With r2SCAN, we obtain for Pt on Hf's site in HfZrO4 in Cmmm a distance from the Pt atom to its nearest neighbour, O (charge -2) of 2.06 Å, a displacement of the Pt atom from the lattice site (charge -2) of 0.00 Å, a distance from the Pt atom to its nearest neighbour, O (charge -4) of 1.98 Å and a displacement of the Pt atom from the lattice site (charge -4) of 1.28 Å.
Calculations on the Pt$_\text{Mg}$ defect in magnesium zinc oxide MgZnO$_{2}$ in #26 (alloy with ordered site occupancies) with r2SCAN yield a distance from the Pt atom to its nearest neighbour, O (charge -2) of 2.06 Å and a displacement of the Pt atom from the lattice site (charge -2) of 0.93 Å.